DFT results

crystal & symmetry & case & theory & remark & Fermi contact hyperfine parameter a of ¹¹⁵In [MHz] & b(¹¹⁵In) (A∥ = a + 2b) [MHz] \\
\hline
GaInO$_{4}$Zn & P2/m & Zn-on-In antisite defect (Zn$_{\mathrm{In}}$), Ga and Zn ordered in rows, charge +1, spin 1, on the In site with 6 O at a mean 2.19 Å, about Cs symmetry, nucleus: In with 6 O at 2.15 to 2.24 Å, 2.24 Å from the atom with the most spin, mean of 2 alike & PBEsol on HSE06 geometries & the isotropic part lacks core polarization & -22.3 & -0.36 \\
cubic In$_{2}$O$_{3}$ & - & O–Si defect pair (O$_{\mathrm{i}}$–Si$_{\mathrm{In}}$), charge 0, spin 1/2, on the In site with 6 O at a mean 2.19 Å, about C1 symmetry, nucleus: In with 6 O at 2.07 to 2.28 Å, 2.07 Å from the atom with the most spin & PBEsol on HSE06 geometries & this charge is never the stable one; the isotropic part lacks core polarization & -95.4 & -1.81 \\
zinc-blende InP & F-43m & vacancy of In, charge 0, spin 1/2, about Cs symmetry, nucleus: In with 4 P at 2.55 to 2.56 Å, 4.33 Å from the atom with the most spin & r2SCAN on HSE06 geometries & a lower, rearranged state exists; the state is in doubt; the isotropic part lacks core polarization; in a test radical the isotropic part was over 25% off the all-electron value & 152 & 6.08 \\